First-principles data

Compound; Symmetry; Case; Functional; Remark; Result
CoCrP2; P21/m; (010) surface, 10.7 Å film; r²SCAN; -; "electronic DOS in a window of about ±0.2 eV centered on the Fermi energy 0.502 states/eV per atom; near-E_F spin polarization -17.70 %; largest single-site spin moment (m_max) 2.183 Bohr magnetons"
Rh2Au3Zn4; P-3m1; (10-10) surface, 11.1 Å film; vdW-DF3-opt1; -; electronic DOS in a window of about ±0.2 eV centered on the Fermi energy 0.389 states/eV per atom
TaWN; P4/nmm; -; GGA-PBEsol; -; "electronic DOS in a window of about ±0.2 eV centered on the Fermi energy 0.259 states/eV per atom; Voigt–Reuss–Hill shear modulus 190.1 GPa; modulus of elasticity (Hill average) 481.6 GPa; second-order elastic constant C11 606.2 GPa; second-order elastic constant C12 239.0 GPa; second-order elastic constant C13 205.3 GPa"
CaPt₂In; P6₃/mmc, hexagonal; -; r²SCAN+SOC; -; electronic DOS in a window of about ±0.2 eV centered on the Fermi energy 0.408 states/eV per atom
Ni5Cu; P4/mmm; -; LDA; -; "electronic DOS in a window of about ±0.2 eV centered on the Fermi energy 1.547 states/eV per atom; near-E_F spin polarization -72.49 %; largest single-site spin moment (m_max) 0.627 Bohr magnetons"
MoO2; -; (111) film, about 8 Å thick, with Se for the outermost O; PBEsol+SOC; -; "electronic DOS in a window of about ±0.2 eV centered on the Fermi energy 0.549 states/eV per atom; largest single-site spin moment (m_max) 1.606 Bohr magnetons; maximum absolute site-resolved orbital moment m_orb 0.057 Bohr magnetons"
OsAl; -; thin film exposing the (110) face, approx. thickness 11 Å, Fe instead of the outermost Os; LDA; -; "electronic DOS in a window of about ±0.2 eV centered on the Fermi energy 0.909 states/eV per atom; near-E_F spin polarization -30.54 %; largest single-site spin moment (m_max) 2.132 Bohr magnetons"
Co2Ni8Zn; C2/m; (100) surface, 18.2 Å film; r²SCAN; -; "electronic DOS in a window of about ±0.2 eV centered on the Fermi energy 0.884 states/eV per atom; near-E_F spin polarization -63.66 %; largest single-site spin moment (m_max) 2.184 Bohr magnetons"
Sc₂RuCo; P4/mmm, tetragonal; (110)-oriented surface, film thickness 8.8 Å; HISS; -; electronic DOS in a window of about ±0.2 eV centered on the Fermi energy 0.563 states/eV per atom
La₆Ru₂Zn; C2/m, monoclinic; (010)-oriented surface, film thickness 10.5 Å; GGA-PBEsol; -; electronic DOS in a window of about ±0.2 eV centered on the Fermi energy 1.012 states/eV per atom
Hf₆CN₅; Cmmm, orthorhombic; (010)-oriented surface, film thickness 6.8 Å; HSE; doubtful; electronic DOS in a window of about ±0.2 eV centered on the Fermi energy 0.156 states/eV per atom
Hf3PtS4Te4; P2/m; sheet, 1 layer; r²SCAN+D3(BJ); -; electronic DOS in a window of about ±0.2 eV centered on the Fermi energy 0.279 states/eV per atom
NbNi₂Al; P4/mmm, tetragonal; (110)-oriented surface, film thickness 5.9 Å; r²SCAN; doubtful; electronic DOS in a window of about ±0.2 eV centered on the Fermi energy 0.614 states/eV per atom
TaIrNiZn; I-4m2; (100) surface, 3.9 Å film; GGA-PBEsol; -; electronic DOS in a window of about ±0.2 eV centered on the Fermi energy 0.574 states/eV per atom
TiW₃; Immm, orthorhombic; -; LDA; -; "electronic DOS in a window of about ±0.2 eV centered on the Fermi energy 0.719 states/eV per atom; average v_F 4.592 10⁵ m/s"
Ru4Rh5; I4/mmm; (110) surface, 11.3 Å film; HSE; -; electronic DOS in a window of about ±0.2 eV centered on the Fermi energy 0.845 states/eV per atom
Cs₂TaBr₆; P-3m1, trigonal; -; GGA-PBEsol; -; "electronic DOS in a window of about ±0.2 eV centered on the Fermi energy 1.007 states/eV per atom; Voigt–Reuss–Hill shear modulus 6.03 GPa; modulus of elasticity (Hill average) 15.53 GPa; second-order elastic constant C11 29.34 GPa; second-order elastic constant C12 9.79 GPa; second-order elastic constant C13 4.37 GPa"
HfTa₄Ir₅; P4/mmm, tetragonal; (110)-oriented surface, film thickness 8.1 Å; HSEsol; -; electronic DOS in a window of about ±0.2 eV centered on the Fermi energy 0.616 states/eV per atom
LaZrCu; Cmcm, orthorhombic; (100)-oriented surface, film thickness 10.1 Å; r²SCAN+SOC; -; electronic DOS in a window of about ±0.2 eV centered on the Fermi energy 1.065 states/eV per atom
TiSn₂Se₆; C2/m, monoclinic; -; rev-vdW-DF2; -; electronic DOS in a window of about ±0.2 eV centered on the Fermi energy 0.341 states/eV per atom
Po; Pm-3m; -; HSE; -; "electronic DOS in a window of about ±0.2 eV centered on the Fermi energy 0.523 states/eV per atom; average v_F 17.93 10⁵ m/s"
ordered WS₀.₅Te₁.₅; Pm, monoclinic; 2D form, 1L; r²SCAN+D3(BJ); -; electronic DOS in a window of about ±0.2 eV centered on the Fermi energy 0.192 states/eV per atom
MgZrRhZn; F-43m, cubic; (110)-oriented surface, film thickness 4.5 Å; r²SCAN-L; -; electronic DOS in a window of about ±0.2 eV centered on the Fermi energy 1.141 states/eV per atom
Mg₃ZrCu₄; R-3m, rhombohedral; (10-10)-oriented surface, film thickness 3.8 Å; HSE; -; electronic DOS in a window of about ±0.2 eV centered on the Fermi energy 0.554 states/eV per atom